DFT results

With TASK, we obtain for O replacing S (next to 1 In, 1 Mg and 2 Sc) in MgScInS<sub>4</sub> (space group Imma) (substituted fraction x = 1/16) a calculated largest gap near E<sub>F</sub> of 1.675 eV and a calculated ε(lowest unoccupied) − ε(highest occupied) of 1.675 eV.
With GGA-PBEsol, we obtain for Mn replacing Nb in HfNb<sub>2</sub>Mo<sub>3</sub> (space group P4/mmm) (substituted fraction x = 1/8) a N(E) within ~0.4 eV of E<sub>F</sub> of 0.901 states/eV per atom.
Calculations on the neutral Se self-interstitial in Y<sub>6</sub>CSe<sub>5</sub> (space group C2/m) (36 atoms/cell) with r2SCAN meta-GGA yield a N(E) within ~0.4 eV of E<sub>F</sub> of 0.333 states/eV per atom.
With r2SCAN meta-GGA, we obtain for Ba2SrIn (space group P4/mmm) a N(E) within ~0.4 eV of E<sub>F</sub> of 0.988 states/eV per atom.
With r2SCAN-L, we obtain for BaCaCoNaN (space group Imma) a N(E) within ~0.4 eV of E<sub>F</sub> of 0.576 states/eV per atom.
Calculations on La2Cu4GeSbP2 (space group I212121) with rev-vdW-DF2 (remark: doubtful: it includes the strain energy of another functional's geometry) yield an E<sub>f</sub> of -0.67 eV/atom.
Calculations on a (010)-oriented film of BeZnS<sub>2</sub> (~12 Å thick ({10-10} of the parent hexagonal lattice), outermost S replaced by Te) with HSEsol yield a conduction band minimum below the vacuum level of 2.69 eV.
Calculations on CuGaO2 (space group Cmcm) with r2SCAN meta-GGA yield an a of 2.973 Å, a unit-cell parameter b of 5.150 Å, a unit-cell edge length c of 11.46 Å, a volumetric mass density of 6.255 g cm⁻³, an average nearest-neighbor distance of 1.890 Å and an average distance d<sub>avg</sub> from Ga to the 6 nearest atoms of 1.992 Å. Experimentally, CuGaO2 (R-3m) has a density of 6.034 g/cm³ (X-ray).
Calculations on CdZnSn2Sb4 (space group Ama2) with SOGGA yield a calculated energy band gap of 0.00 eV.
Calculations on Pb replacing In (11-fold site) in Sc<sub>3</sub>Ni<sub>2</sub>In<sub>4</sub> (space group P-6) (substituted fraction x = 1/12) with optPBE-vdW (remark: doubtful: it includes the strain energy of another functional's geometry) yield a substitutional energy of 0.37 eV.
Calculations on a neutral Cu-on-Ta antisite (14-fold site) in Ta4Cu3 (space group P6/mmm) (28-atom cell) with GGA-PBEsol yield a N(E) within ~0.4 eV of E<sub>F</sub> of 0.835 states/eV per atom.
Calculations on KMo<sub>6</sub>S<sub>8</sub> (space group R-3) with DFT-LDA yield a N(E) within ~0.4 eV of E<sub>F</sub> of 0.588 states/eV per atom.
With GGA-PBEsol, we obtain for ordered Al<sub>0.5</sub>Ga<sub>0.5</sub> (space group R-3m) ((0001) biaxial strain ε = -1.5% (a {111} plane of the underlying cubic structure)) (remark: doubtful) a N(E) within ~0.4 eV of E<sub>F</sub> of 0.382 states/eV per atom.
Calculations on BaRh<sub>2</sub>Ge<sub>2</sub> (space group I4/mmm) with r2SCAN meta-GGA yield a cell volume per atom of 21.4 Å³ per atom.
Calculations on TiRuO<sub>4</sub>(001) (space group P2<sub>1</sub>/c) (7.3 Å thick film) with DFT-LDA yield a N(E) within ~0.2 eV of E<sub>F</sub> of 0.551 states/eV per atom.
With GGA-PBEsol, we obtain for Sb replacing Al in CsCl-type RuAl (12.5% Sb-doped) (remark: doubtful) a N(E) within ~0.4 eV of E<sub>F</sub> of 0.606 states/eV per atom.